HfMoGa (I4mm)
functional: vdW-DF3-opt2
average DOS within approximately ±0.2 eV of the Fermi level: 0.990 states/eV per atom
Fermi-surface average of vF: 2.448 10⁵ m/s